Q: What does r2SCAN ΔSCF on r2SCAN+rVV10 geometries give for a C atom (in C9H24NO3Si, which has no bond to the surface; bonded to 2 H, C and Si) of reacted (3-aminopropyl)triethoxysilane (turned into C9H24NO3Si (with H from the slab, with no bond to the surface)) on Ru(0001), with a full layer of H in fcc hollows (coverage 0.63 per nm²) (remark: not checked against measurements; other products may be lower)?
A: The initial-state part of the C 1s shift (relative to C bonded to 2 H, C and Si in gaseous APTES, after adding the adsorbate-free surface's work function) is 1.87 eV.